L12 MnPd3(111) (Pm-3m) (film 4.4 angstroms in thickness) was studied in DFT-PBEsol, where its magnetization M equals 1.2 Bohr magnetons per atom.

Within DFT-HSE06, VNbO4 (Pmma) is found to have a magnetization M of 0.3 Bohr magnetons per atom.

Within DFT-PBEsol, tetragonal CaCo2As2(101) (I4/mmm) (film 11.0 angstroms in thickness) is found to have a magnetization M of 0.0 Bohr magnetons per atom.

Within DFT-HSE06, Mn4AlZn3 (I4/mmm) is found to have a magnetization M of 2.0 Bohr magnetons per atom.

Within DFT-r2SCAN, Ni5Cu (P-6m2) is found to have a magnetization M of 0.6 Bohr magnetons per atom.

The (001) surface of FePd3Au (C2/c) (4.5 Å film) was studied in DFT-r2SCAN, where its magnetization M equals 0.9 Bohr magnetons per atom.

Within DFT (LDA), tetragonal CoPd3(100) (I4/mmm) (film 7.6 angstroms in thickness) is found to have a magnetization M of 0.8 Bohr magnetons per atom.

Within PBEsol+U+SOC, orthorhombic GdSn2(010) (Cmcm) (film 8.1 angstroms in thickness) is found to have a magnetization M of 2.4 Bohr magnetons per atom.

Within DFT-r2SCAN, rhombohedral FeCoNi3(11-20) (R3m) (film 4.9 angstroms in thickness) is found to have a magnetization M of 1.5 Bohr magnetons per atom.

Within BLYP, tetragonal MgMnAu2(110) (P4/mmm) (film 9.1 angstroms in thickness) is found to have a magnetization M of 1.0 Bohr magnetons per atom.

tetragonal HfFeGe (I4/mmm) was studied in DFT (LDA), where its magnetization M equals 0.5 Bohr magnetons per atom.

Within DFT-PBEsol, tetragonal Pd3NiCu2(110) (P4/mmm) (film 8.3 angstroms in thickness) is found to have a magnetization M of 0.2 Bohr magnetons per atom.

Within DFT-r2SCAN, monoclinic Eu2CN2Cl2(010) (C2/m) (film 10.3 angstroms in thickness) is found to have a magnetization M of 2.0 Bohr magnetons per atom.

tetragonal ScHfCoZn(110) (P4mm) (film 6.7 angstroms in thickness) was studied in r²SCAN+rVV10, where its magnetization M equals 0.0 Bohr magnetons per atom.

Within DFT (LDA), the (001) surface of α-Sr2CrO4 (I4/mmm) (6.3 Å film) is found to have a magnetization M of 0.3 Bohr magnetons per atom.

A (010)-oriented slab of Nb3Pd (roughly 9 Å in thickness, a {110} face of the cubic parent, outermost niobium substituted with chromium) was studied in DFT-HSE06 (remark: doubtful: the run may have ended in a false, metastable or unconverged electronic or spin state), where its magnetization M equals 1.4 Bohr magnetons per atom.

orthorhombic LuFeO3(100) (Pnma) (film 11.0 angstroms in thickness) was studied in optPBE-vdW, where its magnetization M equals 0.7 Bohr magnetons per atom.

orthorhombic UFe2CSi(100) (Cmcm) (film 7.3 angstroms in thickness) was studied in DFT-PBEsol, where its magnetization M equals 0.2 Bohr magnetons per atom.

Within DFT-HSE06, a (110)-oriented slab of Y2RuCo (~7 Å thick, outermost Co replaced by Fe) is found to have a magnetization M of 0.6 Bohr magnetons per atom.

Within DFT-PBEsol, TiMn3Co4 (Im-3m) is found to have a magnetization M of 1.6 Bohr magnetons per atom.

tetragonal Ba2SrReO6 (I4/m) was studied in DFT-r2SCAN, where its magnetization M equals 0.1 Bohr magnetons per atom.

The (11-20) surface of Tl2MnSnCl6 (R-3) (14.8 Å film) was studied in r²SCAN+rVV10 (remark: not the ground state), where its magnetization M equals 0.5 Bohr magnetons per atom.

Within DFT-PBEsol, a (010)-oriented slab of Pd6Cu5Ge (slab thickness of about 13 Å, indexed in the ordered cell, Cu atoms nearest the surface replaced with Ni) is found to have a magnetization M of 0.1 Bohr magnetons per atom.

cubic NbFe2In(110) (Fm-3m) (film 4.3 angstroms in thickness) was studied in DFT-PBEsol, where its magnetization M equals 0.4 Bohr magnetons per atom.